* CrSnSe3 (R-3): r²SCAN+rVV10 total magnetic moment per atom 0.60 μ_B/atom